Computed values

HSE06 run on BeZnGe2As4 (space group I-42m, tetragonal) finished: free path beyond which half of the heat is carried at 300 K by the Boltzmann equation in HSE06 = 278.3 nm, share of the heat-carrying phonons' scattering that is by four-phonon collisions at 300 K by the Boltzmann equation in HSE06 = 7.5 %, rise in the lattice thermal conductivity in HSE06 at 300 K with one isotope of each element = 5.3 %
HSE06 run on Gd5Y3O12 (space group I212121) finished: free path beyond which half of the heat is carried at 300 K by the Boltzmann equation in HSE06 = 131.4 nm, share of the heat-carrying phonons' scattering that is by four-phonon collisions at 300 K by the Boltzmann equation in HSE06 = 2.0 %